DFT results

Compound & Space group & Method & Result \\
\hline
La1 Li1 Se2 & R-3m & r2SCAN meta-GGA & computed E$_{gap}$ 2.18 eV \\
Ca5 Ni2 O8 & Immm & r2SCAN+U & atomic volume 12.9 A^3/atom \\
B2 Rh2 Ru1 & R3m & GGA-PBE & E$_{form}$ -0.24 eV per atom \\
Li3 Pa1 Se4 & I4/mmm & r2SCAN+rVV10 & magnetization M 0.00 μB/atom \\
Fe7 Ge1 & Fm-3m & r2SCAN meta-GGA & maximum local magnetic moment 2.93 Bohr magnetons; magnetisation μ$_{0M}$ 2.26 T; modulus of the electron spin polarization P(E$_{F}$) 42 %; min(E$_{non}$-FM) − E$_{FM}$ 136 meV per magnetic atom \\
Be3 K1 Na2 Sb3 & P-6m2 & HSEsol & atomic volume 24.0 A^3/atom \\
Ga9 Ni7 & P-31m & GGA-PBE & ρ 8.00 g/cm^3; E$_{hull}$ (compound itself excluded from the hull) 24 meV atom⁻¹; crystal binding energy relative to isolated atoms 3.93 eV per atom; total DOS at the Fermi energy 0.30 per eV per atom \\
As3 Cs1 Mn2 Zn2 & P4mm & r2SCAN meta-GGA & ρ 5.28 g/cm^3; E$_{hull}$ (compound itself excluded from the hull) -2 meV atom⁻¹; crystal binding energy relative to isolated atoms 2.84 eV per atom \\